Calculated properties

Compound & Space group & System & Theory & Remark & Result \\
\hline
surface Al(CH$_{3}$)$_{3}$ splitting into Al(CH$_{3}$)$_{2}$ and CH$_{3}$, all adsorbed, on Al/Co-terminated CoAl(110) precovered with 6.6 Cl per nm² & - & simulation cell of 0.91 nm² in the surface plane & RPBE//rev-vdW-DF2 & the saddle has no imaginary mode on a rigid slab; the layer rearranges into a higher form than its reference, and a lower one may exist; DFT didn't follow the whole path; the reactant is unbound in this method, so this means little & activation barrier from the adsorbed reactant 1.13 eV \\
a-In–Ga–Zn–O with cation ratio In:Ga:Zn = 5:1:3 & - & Zn atom (bonded to 4 O; 3.84 Å from the defect) at an O vacancy holding two H (charge +2; as one H on metal and a hydroxyl; the missing O was bonded to 2 In, 1 Ga and 1 Zn; nearest metals In at 2.2 Å, Zn at 2.2 Å, In at 2.3 Å, Ga at 2.3 Å and In at 3.4 Å) & LAK on r²SCAN geometries & such values missed their lab check; a learned potential made the glass & quadrupole coupling C_Q of ⁶⁷Zn -21.5 MHz \\
a-In–Ga–Zn–O with cation ratio In:Ga:Zn = 1:4:1 & - & O atom (bonded to 3 Ga at 1.86 to 1.94 Å), defect-free quenched configuration #6 & HSE06 on r²SCAN geometries & such values missed their lab check; a learned potential made the glass & quadrupole coupling C_Q of ¹⁷O 6.18 MHz \\
a-InGaZnO$_{4}$ surface at a coverage of 6.9 OH/nm² & - & band of the umbrella of CH3 bonded to C (2 modes per cell) at the reacting site before the step O-AlMe(OiPr)* + H2O → O-Al(OH)(OiPr)* + CH4 (earlier: AlMe2(OiPr) monomer binds at O-H and loses Me as CH4), lateral cell size 1.2 nm² & r²SCAN+rVV10 & one small patch, and a learned potential made the glass & share of the named motion in the band 75 % \\
aqueous oxidation of the Si-Si bond of Si(SiH$_{3}$)$_{2}$F-SiH$_{3}$ (a silicon cluster model) by peracetic acid with HF & - & 3 extra explicit H2O, preassociated etchant at 1 mol/L, multistep oxidation & r²SCAN-D4/SMD//B3LYP-D4 & this method missed its lab check & Gibbs energy of the reactant complex relative to the separated reactants (25 °C) 23.0 kJ/mol; Gibbs energy of the intermediate relative to the separated reactants (adduct, 25 °C) 39.0 kJ/mol; Gibbs energy of the second transition state relative to the separated reactants (Si-O forms, Si-Si breaks, O-O breaks and 3 H transfers, 25 °C) 38.9 kJ/mol; Gibbs energy of the product complex relative to the separated reactants (25 °C) -481.9 kJ/mol \\
reaction Ni(dmap)2* → Ni(CH3N(CH3)CH2C(CH3)O)(dmap)* + H* on Al/Ni-terminated NiAl(110) precovered with 2.4 CH3 per nm² & - & 1.64 nm² cell, dmap: 1-dimethylamino-2-propoxide & RPBE//rev-vdW-DF2 & the reactant is unbound in this method, so this means little & activation barrier from the adsorbed reactant 1.63 eV \\
monoclinic AlCu & C2/m, No. 12 & $\mathrm{V_{Al}}$–$\mathrm{N_{i}}$ center, Al vacancy on Wyckoff 4i, NN Cu at 2.43 Å, β = 125° & GGA-PBEsol & not checked against measurements; a lower pair with a displaced host atom isn't counted; probably only metastable against splitting into two defects & formation energy relative to that of N's most stable site (extreme Cu-rich limit, where a native defect costs no energy) 0.93 eV; formation energy relative to that of N's most stable site (extreme Al-rich limit, where a native defect costs no energy) 1.86 eV; formation energy relative to that of N's most stable site (chemical potentials midway between their two extremes) 1.40 eV \\
OH-terminated α-cristobalite SiO$_{2}$(101) bearing 4.9 single Si–OH groups per square nanometer & - & intact adsorbed Ta(NMe2)5, adsorbed at an areal density of 0.61/nm² & r²SCAN on r²SCAN+rVV10 geometries & at best metastable, as a reacted form is lower & shift of the vacuum level by the adsorbate (relative to the adsorbate-free surface) -0.39 eV \\
bare θ-TaN(0001), ending in Ta & - & ordered monolayer of the amine C10H6F17N (R-NH2 → RNH2*, R = 1H,1H,2H,2H-perfluorodecyl), areal density 3.84 nm⁻², 2-molecule supercell & rev-vdW-DF2 & this kind of calculation missed its lab check; such tilts were far too large & mean tilt of the tails from the surface normal 16.5 degrees \\
reaction CH3* → CH2* + H* on Si-terminated MnP-type RhSi(011) (axes b < a < c) precovered with 8.8 CH3 per nm² & - & simulation cell of 1.58 nm² in the surface plane & RPBE//rev-vdW-DF2 & the layer rearranges into a lower form than its reference; the layer has a lower arrangement that the search missed; counts from the reactant's rearranged layer; the search may have missed a lower arrangement of the layer & activation barrier from the adsorbed reactant 0.75 eV \\
amorphous In-Ga-Zn oxide (In:Ga:Zn = 2:1:3) & - & O atom (bonded to 2 In and 2 Zn; 3.83 Å from the defect) at an O vacancy holding one H (charge -1; as H on metal; the missing O was bonded to 2 In and 2 Zn; nearest metals Zn at 1.5 Å, In at 1.7 Å, Zn at 2.1 Å, In at 2.5 Å and In at 3.5 Å) & HSE06 on r²SCAN geometries & such values missed their lab check; a learned potential made the glass; it may ionize in a larger cell; metals trap two of the electrons, and in HSE06 such forms are almost never as stable as charge +1 & quadrupole coupling C_Q of ¹⁷O -2.28 MHz \\
reactant complex of the gas-phase protolysis Cu(P(CH3)3)Cp + HCOOH → Cu(P(CH3)3)(HCOO) + CpH & - & singlet spin state & ωB97X-D3(BJ) & - & Cu-C distance (bond that the reaction breaks) 2.21 Å; Cu-C Mayer bond order (bond that the reaction breaks) 1.35; H-O distance (bond that the reaction breaks) 0.98 Å; H-O Mayer bond order (bond that the reaction breaks) 0.88; Cu-O distance (bond that the reaction forms) 3.53 Å; Cu-O Mayer bond order (bond that the reaction forms) 0.00 \\
bare rutile SnO$_{2}$(110) & - & ordered monolayer of the phosphonic acid C12H24F3O3P (R-PO(OH)2 → RPO3H* + H*, R = 12,12,12-trifluorododecyl, H* on a surface anion), areal density 4.66 nm⁻², 2-molecule supercell & rev-vdW-DF2 & this kind of calculation missed its lab check; sensitive to the slab's thickness; not every molecule is bonded to the surface & monolayer thickness (from the uncoated surface's top atom to the molecules', not counting H) 16.0 Å \\
reaction of [WO$_{2}$(C$_{2}$HO$_{4}$)(C$_{2}$H$_{2}$O$_{4}$)(OH)(H$_{2}$O)] with C$_{2}$H$_{2}$O$_{4}$ in water to give [WO$_{2}$(C$_{2}$HO$_{4}$)$_{2}$(C$_{2}$H$_{2}$O$_{4}$)(H$_{2}$O)] and H$_{2}$O & - & ligand, in any protonation state: oxalate & ωB97M-V/C-PCM//B3LYP-D4 with no outer waters & not checked against measurements, and ωB97M-V/SMD's mean absolute error on binding constants is 9.3 log units & log10 of the equilibrium constant at 25 °C -4.6 \\
alpha-Al2O3 & R-3c & Mg on Al's site next to interstitial Cu, charge +1, spin 1/2, about C1 symmetry, nucleus: O with 4 Al at 1.93 to 2.07 Å and 1 Cu at 1.95 Å, 1.95 Å from the atom with the most spin & DD-PBE0 on HSE06 geometries & - & isotropic ¹⁷O hyperfine coupling a -34.4 MHz; axial ¹⁷O hyperfine coupling b (A∥ = a + 2b) -13.3 MHz; quadrupole coupling eQVzz/h of ¹⁷O 2.38 MHz; net spin on the atom (in its Voronoi cell) 0.067 electrons \\
a single Co adatom at a close-packed step of Au(100) & - & - & transition-state theory on PBEsol with r²SCAN+rVV10's prefactor & the same calculation in r2SCAN+rVV10 missed its lab check on barriers & rate per path of descending the step by a hop (25 °C) 5.9e-10 s⁻¹; rate per path of descending the step by a hop (100 °C) 1.5e-05 s⁻¹; rate per path of descending the step by a hop (250 °C) 1.5 s⁻¹; rate per path of descending the step by a hop (400 °C) 910 s⁻¹ \\
clean Si(111) 2×2, adatom/rest-atom reconstructed & - & C atom (in C2H6Al; bonded to 3 H and Al; one of 2 alike) of reacted AlMe3 (split into C2H6Al (on Si) and CH3 (on Si)), adsorbed at an areal density of 0.65/nm² & HSE06 ΔSCF on r²SCAN+rVV10 geometries & not checked against measurements; the real surface's full reconstruction is left out; other products may be lower & core-level C 1s binding-energy shift (relative to C bonded to 3 H and Al in gaseous AlMe3) -1.96 eV \\
RuAl & Pm-3m & H-O pair (interstitial H and interstitial O), CsCl type structure, 108-site supercell, 2.42 Å apart, sharing no host neighbours, H beside 2 Ru and 2 Al, O beside 2 Al and 2 Ru & r²SCAN & not checked against measurements & binding energy (positive if they attract) -0.203 eV \\
reaction Si2H6* + F* → SiH3SiH2* + HF* on Si-terminated IrSi(011) (axes b < a < c) precovered with 5.1 F per nm² & - & simulation cell of 1.57 nm² in the surface plane & RPBE//rev-vdW-DF2 & a bond is so stretched that an adsorbate may be little more than its pieces; the barrier may be too high, as the path starts above the reactants' lowest state; the saddle has no imaginary mode on a rigid slab; DFT didn't follow the whole path & reverse activation barrier from the separately adsorbed products 2.20 eV \\
wet-etch step hydrolysing the Ge-H bond of Ge(SiH$_{3}$)$_{3}$-H (SiGe cluster model) with acid H$_{3}$O⁺ in water & - & adduct-free direct pathway, 1 M etchant, 3 added explicit waters & PBE0-D3(BJ)/SMD//B3LYP-D4 & this method missed its lab check & Gibbs energy of the reactant complex relative to the separated reactants (25 °C) 32.1 kJ/mol; Gibbs energy of the transition state relative to the separated reactants (Ge-O forms, Ge-H breaks and H transfer, 25 °C) 149.3 kJ/mol; Gibbs energy of the product complex relative to the separated reactants (25 °C) 47.5 kJ/mol \\
beta-silicon nitride & - & $\mathrm{Ti_{Si}}$–$\mathrm{Ge_{Si}}$ center, charge 0, atom: Ti with 4 N at 1.87 to 1.89 Å, part of the defect & r²SCAN ΔSCF & such values missed their lab check, which had only other elements & core-level Ti 2p binding-energy shift (relative to Ti on Si's site at charge 0) -0.05 eV; initial-state part of the Ti 2p shift (relative to Ti on Si's site at charge 0) -0.06 eV; final-state (screening) part of the Ti 2p shift (relative to Ti on Si's site at charge 0) 0.01 eV \\
orthorhombic titanium monosilicide & Pnma, No. 62 & Ir solute, element-rich limits at μ$_{i}$ = μ$_{i}$(pure element) or where a vacancy formation energy reaches zero, other compounds neglected & optB86b-vdW on r²SCAN geometries & not checked against measurements & equilibrium activation energy of diffusion as an interstitial, from its most stable site (Ti-rich) 5.37 eV; equilibrium activation energy of diffusion as an interstitial, from its most stable site (Si-rich) 4.39 eV \\
amorphous In-Zn oxide (In:Zn = 1:2) & - & mean spectrum of 8 random O atoms, defect-free, quenched sample 1, 1 eV broadening, energy scale calibrated to ZnO's measured peak & r²SCAN with a full core hole & such values missed their lab check; a learned potential made the glass & onset of the O K-edge absorption (where the cross-section reaches 0.25 Mb) 531.60 eV; centroid of the O K-edge absorption (over 528 to 548 eV) 538.38 eV; peak energy of the O K-edge absorption (1st of 2 peaks) 534.2 eV; peak energy of the O K-edge absorption (2nd of 2 peaks) 537.0 eV \\
Ru at the Σ9 symmetric tilt grain boundary with [1$\bar{1}$0] tilt axis and (114) habit plane in fcc Rh & - & area per solute atom of 1.23 nm² & RPBE & only its sign in r2SCAN was checked against measurements; the fracture surfaces are metastable & Rice-Wang change in the work of separation per solute atom (negative if embrittling) (solute at its most stable site on either fracture surface) -0.06 eV \\
a-In–Ga–Zn–O with cation ratio In:Ga:Zn = 2:1:1 & - & O atom (neighbours Ga at 1.80 Å (which has 4 O), Zn at 2.07 Å (5 O), In at 2.12 Å (5 O)), quenched sample no. 6, free of defects, convolved with a 1 eV broadening function, energies calibrated on the observed peak of ZnO & r²SCAN with half a core hole & such values missed their lab check; a learned potential made the glass & onset of the O K-edge absorption (where the cross-section reaches 0.25 Mb) 531.76 eV; centroid of the O K-edge absorption (over 528 to 548 eV) 538.55 eV; peak energy of the O K-edge absorption (1st of 2 peaks) 534.6 eV; peak energy of the O K-edge absorption (2nd of 2 peaks) 538.1 eV \\
amorphous GaZnO_x (Ga/Zn = 5/1) & - & Ga atom (bonded to 4 O at 1.81 to 1.86 Å) (the 3rd highest in coupling of 3 such), defect-free quenched configuration #8 & r²SCAN & such values missed their lab check; a learned potential made the glass & quadrupole coupling C_Q of ⁷¹Ga -9.6 MHz; field-gradient asymmetry η 0.85 \\
monoclinic HfO2 & P21/c & Si on Hf's site next to interstitial Cu, charge 0, spin 1/2, about C1 symmetry, nucleus: O with 1 Si at 1.64 Å and 2 Hf at 2.08 to 2.19 Å, 3.1 Å from the atom with the most spin & r²SCAN on HSE06 geometries & in a test radical the isotropic part was over 25% off the all-electron value & isotropic ¹⁷O hyperfine coupling a -38.2 MHz; axial ¹⁷O hyperfine coupling b (A∥ = a + 2b) -5.55 MHz \\
reactant complex of the gas-phase abstraction Rh(Me-amd)(CO)2 + O → Rh(CH3NC(CH3)NCH2)(CO)2 + OH & - & triplet; Me-amd: N,N'-dimethylacetamidinate & PBE0-D3(BJ)//ωB97X-D3(BJ) & not checked against measurements & enthalpy at 298 K relative to the separated reactants -97.7 kJ/mol \\
OH⁻-induced Ge–Ge cleavage of Ge(GeH$_{3}$)(OH)F-GeH$_{3}$ in water (cluster model for Ge) & - & explicit solvation by 3 further H2O, 1 mol dm⁻³ etchant, by an associative mechanism & r²SCAN-D4/SMD//B3LYP-D4 & this method missed its lab check; the change with temperature is unreliable; ωB97M-V's barriers for Ge and SiGe are far above those from measured etch rates & log10 of the Eyring rate per bond in s⁻¹ (80 °C, 1 mol/L of etchant) 3.5 \\
bare (111)-oriented Ir & - & band of the Ir-H stretch of IrH bonded to 9 Ir and Si (one mode per cell) at the reacting site before the step SiH2Cl* → SiH2* + Cl* (earlier: SiH2Cl2 dissociates at its bond to Cl), lateral cell size 1.0 nm² & GGA-PBEsol & such values missed their lab check in r2SCAN+rVV10; one H had left the Si atom beforehand, which the equation doesn't show & harmonic wavenumber 2126 cm-1 \\
3C-SiC & F-43m & Mn on Si's site, net spin 2 μB at charge +1 and 3 μB at charge 0 & HSE & such energies were too low in their lab check & vertical emission energy if radiative (electron capture at charge +1) 0.69 eV; vertical photoionization energy (electron release from charge 0) 1.43 eV; vertical emission energy if radiative (hole capture at charge 0) 0.79 eV; vertical photoionization energy (hole release from charge +1) 1.54 eV \\
Mg/Sn co-substituted wurtzite GaN with cation-site fractions of 4.17% Mg and 4.17% Sn & - & fully relaxed, one Ga$_{44}$Mg$_{2}$Sn$_{2}$N$_{48}$ SQS, uniform switching through the layered hexagonal (P6_3/mmc) structure & GGA-PBEsol & not checked against measurements & switching barrier 430.4 meV per formula unit; energy of the reversed state relative to the start, with the dopants left in place 0.8 meV per formula unit; spontaneous polarization (half the charge switched along c) 131.7 μC/cm² \\